{"formula": "AuCa2Sr", "sg": "P4mm", "xc": "HSE12s+SOC", "DOS near EF (about ±0.2 eV) [states/eV per atom]": 0.740, "average Fermi velocity [10⁵ m/s]": 4.208}
{"formula": "Au2NiMg4", "sg": "R-3m", "case": "(10-10) facet, slab thickness = 6.4 Å", "xc": "r2SCAN+rVV10", "DOS near EF (about ±0.2 eV) [states/eV per atom]": 0.429}
{"formula": "Co2CsS2", "sg": "I4/mmm", "xc": "r²SCAN", "DOS near EF (about ±0.2 eV) [states/eV per atom]": 0.739, "spin polarisation near the Fermi level [%]": 46.65, "largest atomic spin magnetic moment [μ_B]": 1.009}
{"formula": "CoSnGe", "sg": "F-43m", "xc": "rMS-RPBEl", "DOS near EF (about ±0.2 eV) [states/eV per atom]": 0.517, "average Fermi velocity [10⁵ m/s]": 5.778}
{"formula": "In2GeSTe2", "sg": "I4mm", "case": "(110) surface, 8.9 Å film", "xc": "GGA-PBEsol", "remark": "doubtful: the cell's symmetry or starting geometry may have kept it from a lower structure", "DOS near EF (about ±0.2 eV) [states/eV per atom]": 0.364}
{"formula": "RuTa8", "sg": "I4/mmm", "case": "(110) facet, slab thickness = 13.8 Å", "xc": "HSE", "DOS near EF (about ±0.2 eV) [states/eV per atom]": 0.710}
{"formula": "Pd2CaSiP", "sg": "I4mm", "case": "(100) facet, slab thickness = 8.2 Å", "xc": "r²SCAN", "DOS near EF (about ±0.2 eV) [states/eV per atom]": 0.511}
{"formula": "V2MoAu", "sg": "P4/mmm", "case": "(110) surface, 4.4 Å film", "xc": "vdW-DF3-opt1", "DOS near EF (about ±0.2 eV) [states/eV per atom]": 1.288}
{"formula": "SnPd2Ti", "case": "thin (110)-oriented layer, around 9 angstroms thick, outermost palladium swapped out for platinum", "xc": "HSE", "DOS near EF (about ±0.2 eV) [states/eV per atom]": 0.481}
{"formula": "GaIr2Ta", "sg": "I4/mmm", "xc": "GGA-PBEsol", "DOS near EF (about ±0.2 eV) [states/eV per atom]": 0.275, "average Fermi velocity [10⁵ m/s]": 4.051, "VRH shear modulus G [GPa]": 88.78, "aggregate Young's modulus Y (VRH) [GPa]": 241.0, "second-order elastic constant C11 [GPa]": 345.9, "second-order elastic constant C12 [GPa]": 269.4}
{"formula": "Fe6ScGe4", "sg": "R-3m", "case": "(0001) facet, slab thickness = 19.6 Å", "xc": "r2SCAN+rVV10", "remark": "not the ground state", "DOS near EF (about ±0.2 eV) [states/eV per atom]": 0.483, "spin polarisation near the Fermi level [%]": -6.66, "largest atomic spin magnetic moment [μ_B]": 2.905}
{"formula": "SrRhGa3", "sg": "I4mm", "case": "(100) surface, 10.8 Å film", "xc": "rev-vdW-DF2", "DOS near EF (about ±0.2 eV) [states/eV per atom]": 0.542}
{"formula": "Bi3Te4", "sg": "R-3m", "case": "sheet, 2 layers", "xc": "rev-vdW-DF2", "remark": "doubtful", "DOS near EF (about ±0.2 eV) [states/eV per atom]": 0.433}
{"formula": "PtTa", "sg": "Pmma", "case": "(001) facet, slab thickness = 10.0 Å", "xc": "HSE", "DOS near EF (about ±0.2 eV) [states/eV per atom]": 0.614}
{"formula": "In2Cu2Sb", "sg": "C2/m", "case": "(100) facet, slab thickness = 8.6 Å", "xc": "optB86b-vdW", "DOS near EF (about ±0.2 eV) [states/eV per atom]": 0.509}
{"formula": "Au2Pd3Pt", "sg": "P4/mmm", "xc": "r²SCAN", "DOS near EF (about ±0.2 eV) [states/eV per atom]": 1.162}